Computed values

Within LDA, 3R-MoS2 in R3m (at 0.5 GPa) is found to have a lowest zone-center optical phonon frequency (negative if imaginary) of 295.9 cm-1.

Within PBE, Pt2Si in I4/mmm (+2.4% (110) biaxial strain) is found to have a DOS near EF (about ±0.2 eV) of 0.261 states/eV per atom, a mean carrier speed at the Fermi energy of 10.36 10⁵ m/s, an E_strained − E_unstrained of 22.50 meV/atom and a mean in-plane normal stress in the tension-positive convention of 9.093 GPa.